First-principles data

We ran HSE06//r2SCAN+rVV10 on the reaction H(surface) + HCl(g) → Cl(surface) + H2(g) on Cl-exchanged Ge(111):H (one H per top Ge atom) with 2.4 H per nm² converted to Cl (1.25 nm² surface cell) (remark: r2SCAN+rVV10 missed its lab check on metals) and found that its average reaction energy from zero to this coverage is -0.53 eV and its avg. reaction energy, initial coverage 0.8 nm⁻², final coverage as stated is -0.52 eV.
We ran HISS on a near-interface O interstitial at Al2SiO5 on GaN(0001) (3.1 Å into the amorphous Al2SiO5 from interface 2, the N face, (000-1), of GaN against Al2SiO5, bonded to 1 Al + 1 O at charge +1, bonded to 1 Al + 1 Si at charge -2, Fermi level at the VBM of GaN, against O2 molecules) (remark: one site in one model; the defect moves or rebonds away from this site; not checked against measurements) and found that its formation energy (q = -1) is 3.16 eV.
When the ligand transfer F* + CH3OH → OCH3* + HF, which hands OCH3 to a top Zr atom (originally bonded to 6 F) on β-ZrF4(100) (1.54 nm² cell) is calculated with r2SCAN+rVV10 (remark: the saddle may be that of another motion), the zero-point correction to the activation barrier from the adsorbed state is -0.10 eV and the ZPE correction to the transition-state energy (vs. separated reactants) is 0.00 eV.
We ran RPBE//rev-vdW-DF2 on Sc(Me-amd)3 adsorbed on Al/Sc-terminated Al3Sc(111) precovered with 6.9 H per nm² (2.03 nm² cell, Me-amd: N,N'-dimethylacetamidinate) (remark: the same calculation in rev-vdW-DF2 missed its lab check on clean surfaces; the search may have missed a lower arrangement of the layer; it binds differently on the clean surface) and found that its adsorption energy penalty vs. the clean surface (positive = weaker binding) is 0.85 eV.
We ran RPBE//r2SCAN+rVV10 on a neutral Bi atom on P's site in bare GaP(110) (1.25 nm² surface cell) (remark: r2SCAN+rVV10 missed its lab check) and found that its E_seg (layer 6 → top layer), negative if favorable is -1.48 eV, its segregation energy from the 6th to the 2nd atomic layer, negative if favorable is -0.27 eV, its ΔE_seg from layer 6 to layer 3, negative when the atom prefers layer 3 is -0.22 eV and its segregation energy from layer 6 to layer 4, negative if favorable is -0.04 eV.
When a Mg atom (bonded to 6 C, and to F of the surface) of intact adsorbed MgCp2 on fluorinated m-HfO2(-111) slab with 18.3 F atoms per nm² of surface (surface concentration Γ = 0.76 nm⁻²) is calculated with r2SCAN ΔSCF on r2SCAN+rVV10 geometries (remark: not checked against measurements; the surface is metastable, as it has a lower form; partly dissociated, with a bond stretched by over 18%; a bond of the surface opens), the Mg 2p3/2 CLS relative to Mg with 10 C neighbors in gaseous Mg(C5H5)2 is 1.10 eV, the initial-state part of the Mg 2p3/2 shift (relative to Mg bonded to 10 C in gaseous MgCp2) is 1.99 eV and the final-state (screening) part of the Mg 2p3/2 shift (relative to Mg bonded to 10 C in gaseous MgCp2) is -0.89 eV.
When the reaction O-Pd(acac)* + HCOOH → O-Pd(O2CH)* + Hacac (co-reactant's ligand exchange; following O-H* + Pd(acac)2 → O-Pd(acac)* + Hacac; the grafted Pd is bonded to one O and one OH of the surface) on OH-terminated α-cristobalite SiO2(101) with 4.9 OH nm⁻² as single silanols (1.63 nm² supercell) is calculated with r2SCAN+rVV10 (remark: not checked against measurements), the adsorption energy prior to reaction (negative values indicate binding) is -0.94 eV, the ΔE_rxn (separated reactants → separated products, best site found) is 0.91 eV and the reaction energy ΔE_r before product desorption, referenced to the separated reactants is 0.39 eV.
When Au_Si-Sb_Si in diamond cubic silicon (charge -1, spin 1/2, about Cs symmetry, nucleus: Si with 3 Si at 2.32 to 2.37 Å and 1 Au at 2.37 Å, 2.37 Å from the atom with the most spin, mean of 2 alike) is calculated with DD-PBE0 on HSE06 geometries, the ∫(ρ↑ − ρ↓) dV over the atom's Voronoi cell is 0.171 electrons.
We ran r²SCAN on V diffusion in bulk hcp Ru (remark: this method missed its lab check) and found that its V–V pair migration energy (Ru sites) is 2.15 eV.
We ran RPBE//rev-vdW-DF2 on the reaction Ni(CH2CHCH2)* → Ni(CH2CHCH)* + H* on Al-terminated NiAl(100) (remark: this method puts whole depositions too far uphill) and found that its reaction energy for separately adsorbed reactants and products is -0.03 eV.
When F_O-N_O in rutile germania (charge +1, spin 1/2, about C2v symmetry, nucleus: N with 3 Ge at 1.89 to 1.97 Å, part of the defect and with the most spin) is calculated with r2SCAN on HSE06 geometries, the ¹⁴N quadrupole coupling constant e²qQ/h is 3.27 MHz and the ∫(ρ↑ − ρ↓) dV over the atom's Voronoi cell is 0.870 electrons.
When an O atom (bonded to 1 In and 3 Zn; 3.77 Å from the defect) at interstitial H (charge +1; as a hydroxyl; nearest metals Zn at 2.3 Å, Zn at 2.4 Å, Zn at 2.5 Å, Ga at 2.8 Å and Zn at 2.8 Å) in amorphous indium gallium zinc oxide with an atomic ratio of In:Ga:Zn = 1:3:6 is calculated with LAK on r2SCAN geometries (remark: such values missed their lab check; a learned potential made the glass), the NQCC C_Q for ¹⁷O is 4.41 MHz.
We ran r2SCAN molecular dynamics on one impact of a neutral 50 eV Ar atom on bare Si0.5Ge0.5(100), with buckled dimers (p(2×2)) (incident along the normal, aimed at a point 0.1 Å from the highest Si atom, on a line that passes 0.10 Å from Si 0.9 Å below the top and 1.97 Å from Ge 3.1 Å below the top, slab at 0 K, at the moment of the greatest force on the projectile) (remark: the slab is thin for this impact; one trajectory, not a mean) and found that its height of the topmost host atom minus that of the projectile is -0.21 Å.
We ran r2SCAN+rVV10 with HSE06 band edges on Mg_Al in ordered Ga0.5Al0.5Sb [P-4m2, tetragonal] (ordered alloy, elemental reference states for all atomic chemical potentials) (remark: not checked against measurements) and found that its E_form (E_F at midgap) is 0.12 eV and its q minimizing the formation energy E_f(q) at E_F = E_g/2 above the VBM is -1 e.
We ran RPBE on rescaled r2SCAN geometries on Ni2Al3 [P-3m1] (remark: not checked against measurements) and found that its bulk ballistic conductance per unit area along [0001] at 300 K is 0.449 ×10¹⁵ S/m².
When an O atom (bonded to 2 In and 1 Ga; 3.25 Å from the defect) at an O vacancy (charge 0; the missing O was bonded to 2 In and 2 Ga; nearest metals Ga at 1.6 Å, In at 2.0 Å, In at 2.2 Å, Ga at 2.2 Å and Zn at 3.5 Å) in amorphous indium gallium zinc oxide with an atomic ratio of In:Ga:Zn = 2:3:1 is calculated with LAK on r2SCAN geometries (remark: such values missed their lab check; a learned potential made the glass), the NQCC C_Q for ¹⁷O is 3.34 MHz.
When gaseous Ru(CO)2(tBu-dad) (name: dicarbonyl(1,4-di-tert-butyl-1,4-diazabutadiene)ruthenium) is calculated with G0W0@ωB97X-D3(BJ)//ωB97X-D3(BJ) (remark: not checked against measurements; a ground state's spin is unsure), the electron binding energy of occupied level 1, numbered downward from the highest with degenerate levels taken together is 6.0 eV, the electron binding energy of occupied level 2, numbered downward from the highest with degenerate levels taken together is 7.9 eV, the electron binding energy of occupied level 3, numbered downward from the highest with degenerate levels taken together is 8.5 eV, the electron binding energy of occupied level 4, numbered downward from the highest with degenerate levels taken together is 8.9 eV, the electron binding energy of occupied level 5, numbered downward from the highest with degenerate levels taken together is 9.3 eV and the electron binding energy of occupied level 6, numbered downward from the highest with degenerate levels taken together is 9.4 eV.
We ran r2SCAN+rVV10 on r2SCAN geometries on cleavage fracture on a (111) plane decorated with Bi_Cu substitutional defects in copper [Fm-3m, cubic] (Γ_Bi = 2.01 nm⁻² (1 per 9 primitive 2D cells), cell charge q = 0, cleaved between atomic planes spaced by 2.06 Å) (remark: not checked against measurements) and found that its relaxed work of separation W_sep (both surfaces combined) is 2.79 J/m2.
When the bond scission step c-[C(CO)CCHCHCH]* → c-[CCCHCHCH]* + CO* on Pt(111) is calculated with RPBE//rev-vdW-DF2, the E_TS − E_IS, with the adsorbed reactant as initial state is 0.91 eV.
We ran HISS on Cl interstitial in amorphous Ga-Zn-O (Ga:Zn = 1:2) (site where it relaxes to chloride at q = -1, with Cl–Zn bonds of 2.30 and 2.38 Å, Fermi level at the CBM, referenced to ½Cl2) (remark: a learned potential made the glass; not checked against measurements; one site in one model; may include the glass's own relaxation; includes a lasting rearrangement of the glass) and found that its defect formation energy, q = -1 is -2.27 eV.
We ran harmonic transition-state theory on RPBE//rev-vdW-DF2 on Si3H8* → SiH3SiHSiH3* + H* over Ni-terminated δ-Ni2Si(100) (axes b < a < c) in the presence of 5.7 Cl per nm² (surface cell area 1.05 nm²) and found that its log10 of the reverse rate constant in s⁻¹ at 300 °C, per site at unit coverages is 7.4 and its log10 of the reactive sticking coefficient at 300 °C, neglecting site blocking by the layer is -7.9.
When Si-Ge bond breaking by HF2⁻(aq) in SiGe modeled as a Si(GeH3)(OH)2-GeH3 cluster (1 further explicit water, etchant at 1 mol/L, associative path) is calculated with ωB97M-V/SMD//B3LYP-D4 (remark: this method missed its lab check; with so few waters the barrier may be far off; ωB97M-V's barriers for Ge and SiGe are far above those from measured etch rates), the activation free energy at 25 °C (largest rise from the reactants or any earlier minimum) is 45.2 kJ/mol, the log₁₀(k_TST/s⁻¹) per bond (25 °C, [etchant] = 1 M) is 4.9 and the log10 of the bimolecular Eyring rate constant per bond (L mol⁻¹ s⁻¹, 25 °C, dilute limit) is 4.9.
We ran HSE06 on Ar_i in magnesium oxide [Fm-3m, cubic] (in the energetically most favorable arrangement on its migration route) (remark: a rival form or path lies close; not checked against measurements) and found that its algebraically smallest eigenvalue of P_ij, the elastic dipole tensor, in the 0 charge state (positive if the crystal expands) is 35.4 eV, its middle principal value of the elastic dipole tensor P_ij at q = 0 (positive = expands the crystal) is 35.4 eV and its largest principal value of the elastic dipole tensor in charge state 0 (positive for lattice expansion) is 36.6 eV.
We ran r²SCAN on AlN (P63mc) with As on 2.78% of the N sites (1.3×10²¹ cm⁻³) (periodic array of neutral dopants, at the undoped r2SCAN lattice, no spin-orbit coupling) (remark: not checked against measurements; the valence band edge is ill-defined) and found that its calculated As p gap-level centroid, E − E_VBM is 0.79 eV, its calculated minimum energy of the As p in-gap band above the VBM is 0.47 eV, its calculated arsenic p gap-level top above the VBM is 1.08 eV, its occupancy of the As p level in the band gap is 100 % and its As share of the in-gap As p level is 38 %.
We ran HSE06 on Hf_Zr-Nb_Zr in m-zirconium dioxide (charge -1, spin 1, about C1 symmetry, nucleus: Nb with 7 O at 2.11 to 2.28 Å, part of the defect and with the most spin) (remark: transition-metal guests' couplings missed their lab check; much of the isotropic part may be the PAW potential's error; the PAW potential put a test molecule's isotropic part far off; the orbital term is left out, and may be large) and found that its principal component of A(⁹³Nb) with the smallest absolute value is -202 MHz, its principal component of A(⁹³Nb) with the second-largest absolute value is -255 MHz, its largest-magnitude principal value of the ⁹³Nb hyperfine tensor is -300 MHz and its core spin-polarization correction to the Fermi-contact hyperfine parameter a_iso of ⁹³Nb is -43.2 MHz.
We ran r2SCAN+rVV10 on the reaction AlCH3(g) + H* → AlH(CH3)* (insertion in a surface bond) at a surface C atom at a step's edge on H-covered 4H-SiC(0001) surface with steps one bilayer high (2.62 nm² surface cell) and found that its interatomic distance of the newly created Al-C bond in the reaction product is 2.00 Å and its interatomic distance of the newly created Al-H bond in the reaction product is 1.58 Å.
We ran r²SCAN on Cl_O-doped α-Ga2O3 (R-3c) at 4.17% O-site occupancy (2.6×10^21 cm^-3) (periodic array of neutral dopants, at the undoped r2SCAN lattice, site symmetry 2) (remark: not checked against measurements) and found that its average bond length around Cl is 2.265 Å, its smallest first-neighbour distance around chlorine is 2.188 Å, its longest bond distance from Cl to its first coordination shell is 2.342 Å, its Cl displacement from the substitutional site is 0.18 Å and its average first-nearest-neighbor (1NN) distance at the host site prior to substitution is 1.999 Å.
We ran r²SCAN on solute Ag atoms in hafnium [P6_3/mmc, hexagonal] (remark: this method missed its lab check; this route is in doubt) and found that its equilibrium interstitial diffusion activation energy Q, measured from its lowest-energy site is 3.26 eV.
We ran harmonic transition-state theory on r2SCAN+rVV10//rev-vdW-DF2 on H transfer to the surface (Si3H8* → SiH3SiHSiH3* + H*) on the Si-terminated TaSi2(10-12) slab with a preadsorbed Br layer of 7.9 atoms nm⁻² (surface cell area 1.53 nm²) (remark: the same calculation in rev-vdW-DF2 missed its lab check on clean surfaces' barriers; the layer has a lower arrangement that the search missed; the surface itself rearranges; the layer rearranges into a higher form than its reference, and a lower one may exist; may include a further rebuilding of the surface; only an estimate, as no saddle converged) and found that its log10 of the reactive sticking coefficient at 300 °C, neglecting site blocking by the layer is -17.1.
When the reaction HBr(g) → Br(surface) + 1/2 H2(g) on initially bare CoSi2(111), ending in a Si-Co-Si trilayer, after adsorbing 3.6 Br per nm² (1.10 nm² cell) is calculated with RPBE//r2SCAN+rVV10 (remark: not checked against measurements), the average reaction energy from zero to this coverage is -0.71 eV.
We ran r2SCAN+rVV10 on an N dangling bond (backed by two Si) near the interface of Si3N4 on the polar faces of Al0.25Ga0.75N (2.4 Å into the amorphous Si3N4 from interface 2, the N face, (000-1), of Al0.25Ga0.75N against Si3N4, total charge 0, reaction: N-H + H′2 → N-H′ + HH′) (remark: one path at one site in one model; an end point may not be fully relaxed; not checked against measurements) and found that its initial-state energy E_IS referenced to the isolated neutral passivated dangling bond and H2(g) is 0.24 eV.
We ran GGA-PBEsol on the band of the skeletal bend at C bonded to three C and Ru (mixed with the skeletal bend at CH2 bonded to two C; the highest in wavenumber of 4 such; one mode per cell) at the reacting site after the step Ru(EtCp)2 → C14H17Ru* + H* (Ru(EtCp)2 dissociates at a C-H bond of an ethyl's CH3) on Ir(111), with a quarter layer of O in fcc hollows (2×2) (1.0 nm² cell) (remark: such values missed their lab check in r2SCAN+rVV10; the product may have lower forms) and found that its harmonic frequency ω is 707 cm^-1.